DFT results

1. C6H8Cl2N2Ni (space group P2/c), at 3 GPa: B3LYP calculated energy band gap 3.63 eV
2. orthorhombic CsPo (space group No. 55), +3% biaxial strain in the (001) plane: hybrid DFT (HSE06) calculated energy band gap 1.21 eV
3. hexagonal MoCrP$_{2}$ (space group No. 187), P-6m2 order with 19% unlike pairs: hybrid DFT (HSE06) calculated energy band gap 0.00 eV
4. V6RhGa (space group Pm-3): DFT (r2SCAN) calculated energy band gap 0.00 eV
5. monoclinic TiSi$_{2}$O$_{6}$ (space group No. 5): GW (G₀W₀@PBE) calculated energy band gap 7.20 eV
6. LaNi3PtGa6 (space group Amm2): hybrid DFT (HSE06) calculated energy band gap 0.00 eV
7. cubic RuTaLiSi (space group No. 216): GW (G₀W₀@r2SCAN) calculated energy band gap 0.76 eV
8. HfSnPtS6 (space group P3m1): HSE06+D3(BJ) calculated energy band gap 1.51 eV
9. rhombohedral CuSr$_{2}$O$_{2}$I (space group No. 166), -1.6% biaxial strain in the (0001) plane: sX-LDA calculated energy band gap 3.54 eV
10. NaInO2 (space group R-3m): DFT (PBEsol) calculated energy band gap 1.99 eV; vs expt.: band gap 3.9 eV (powder)
11. orthorhombic C$_{10}$H$_{4}$F$_{2}$O$_{2}$S (space group No. 62): r2SCAN+rVV10 calculated energy band gap 3.46 eV
12. hexagonal Al$_{3}$NiNb$_{2}$ (space group No. 194), +2.4% biaxial strain in the (10-10) plane, other dimensions held: MVS calculated energy band gap 0.00 eV
13. orthorhombic AlCu$_{5}$Ni$_{6}$ (space group No. 71): DFT (PBEsol) calculated energy band gap 0.00 eV
14. monoclinic Ni$_{2}$PdNbSi$_{4}$ (space group No. 6): LDA (VWN) calculated energy band gap 0.00 eV
15. Si5Ge4Sn (space group Imm2), at 4 GPa: evGW0@r2SCAN calculated energy band gap 0.52 eV
16. Ti2WMoCo8 (space group P3m1): PBEsol+DMFT calculated energy band gap 0.00 eV
17. trigonal Zn$_{4}$Cd$_{2}$S$_{5}$Te (space group No. 143), -1.5% biaxial strain in the (0001) plane: GW (G₀W₀@HSE06) calculated energy band gap 3.08 eV
18. Ni5PtCu10 (space group Cmmm): DFT (PBEsol) calculated energy band gap 0.00 eV
19. orthorhombic ZnCaSrP$_{2}$ (space group No. 36): HLE17 calculated energy band gap 1.52 eV
20. orthorhombic MnCrSb$_{2}$O$_{8}$ (space group No. 65): hybrid DFT (HSE06) calculated energy band gap 1.98 eV
21. hexagonal RuTi$_{6}$TeSe (space group No. 174), on the lattice of Zr6RuTeSe: hybrid DFT (HSE06) calculated energy band gap 0.00 eV
22. rhombohedral Al$_{7}$PAs$_{2}$Sb$_{4}$ (space group No. 160): DFT (PBEsol) calculated energy band gap 0.31 eV
23. tetragonal Au$_{8}$Ti (space group No. 139): DFT (PBEsol) calculated energy band gap 0.00 eV
24. monoclinic Ti$_{3}$Mg$_{2}$O$_{8}$ (space group No. 12): DFT (r2SCAN) calculated energy band gap 2.94 eV
25. Heusler InNi$_{2}$U, +2.4% biaxial strain in the (001) plane: HISS calculated energy band gap 0.00 eV; vs expt.: unstrained InNi2U (MnCu2Al type, Fm-3m): band gap 0 eV (a metal, no gap)
26. rhombohedral GaCu$_{2}$CoSc$_{4}$ (space group No. 166), +2.4% biaxial strain in the (10-10) plane, other dimensions held: hybrid DFT (HSE06) calculated energy band gap 0.00 eV
27. tetragonal Al$_{2}$InScN$_{4}$ (space group No. 123), on the lattice of ScInGa2N4: DFT (PBEsol) calculated energy band gap 1.28 eV
28. MgPbSn2Se4 (space group P2/m), +3.6% shear strain between [100] and [010]: r2SCAN0 calculated energy band gap 0.31 eV
29. MgCdCoAs2O8 (space group P1), +1.6% biaxial strain in the (001) plane: hybrid DFT (HSE06) calculated energy band gap 3.33 eV
30. tetragonal Fe$_{3}$RhTa$_{4}$ (space group No. 123), +2.25% shear strain between [100] and [001]: PBEsol+DMFT calculated energy band gap 0.00 eV
31. Ba3ZnS4 (space group R-3c): DD-PBE0 calculated energy band gap 3.13 eV
32. orthorhombic C$_{4}$H$_{12}$Si (space group No. 62), at 2 GPa: r2SCAN+D4 calculated energy band gap 6.72 eV